DFT results

Q: What does DFT-r2SCAN give for monoclinic H2O4PRb (space group P21/c)?
A: The electron mass (at 14° from [10−1]) is 0.50 m_e, the electron mass (along b) is 0.51 m_e and the electron mass (along [101]) is 0.52 m_e.

Task: estimate the DFT-r2SCAN result for Ba7Cu3H17 (space group P31c).
Answer: electron mass (in the ab plane) 1.7 m_e and electron mass (along c) 0.95 m_e

Task: estimate the r2SCAN+rVV10 result for GaInNa2Te4 (space group I-4).
Answer: electron mass (in the ab plane) 0.24 m_e and electron mass (along c) 0.28 m_e

Q: What does DFT-r2SCAN give for CdAmTiSbO7 (space group Imma)?
A: The electron mass (along a) is 6.6 m_e, the electron mass (along b) is 7.3 m_e and the electron mass (along c) is 40 m_e.